## PtS2SnTe2 in P2/m, monoclinic
r2SCAN+rVV10+SOC results
formation energy: -0.42 eV/atom

## AsBaRb in P63/mmc, hexagonal
DFT (r2SCAN) results
formation energy: -0.97 eV/atom

## Mg5HgS2Te4 in P3m1
DFT (PBEsol) results
formation energy: -0.86 eV/atom

## Na4H2O2BrCl in Pm
PBEsol+D3 results
formation energy: -1.77 eV/atom